Formula, System, Theory, Remark, Piezoelectric charge constant d33 [pm/V], Piezoelectric charge constant d31 [pm/V], Piezoelectric charge constant d32 [pm/V], Piezoelectric charge constant d15 [pm/V], Piezoelectric charge constant d24 [pm/V], "Piezoelectric strain coefficient d33,f of a laterally clamped film, along c [pm/V]"
"Gd,Ti-codoped polar orthorhombic (Pca2_1) ZrO2 with Gd on 12.5% and Ti on 6.25% of the cation sites and compensating vacancies on 3.12% of the O sites", "zero stress, single Zr26Gd4Ti2O62 SQS, single domain, axis 1 ∥ long axis, axis 3 ∥ P (fluorite reference)", PBEsol, not checked against measurements; the polar phase is strongly distorted, -1.2, -0.4, -0.9, 0.9, 12.1, -1.70